Computed values

| crystal | symmetry | system | theory | remark | ⟨v_F⟩ [×10⁵ m/s] |
|---|---|---|---|---|---|
| α-MoSi₂ | I4/mmm | geometry optimized at the r²SCAN level | r2SCAN with spin–orbit coupling | - | 6.40 |
| CsCl-type MgPd | Pm-3m | r2SCAN structure | HSE06 | the lattice has imaginary phonons at 295 K in one or more functionals | 11.4 |
| AuLaSb₂ | P4/nmm | geometry optimized at the r²SCAN level | LAK | without dispersion, so weakly bound layers or chains may lie too far apart | 10.7 |
| Ir₃ScSi₇ | R-3c | geometry optimized at the r²SCAN level | PBEsol | its Fermi surface is small, so slight doping could change this greatly | 2.83 |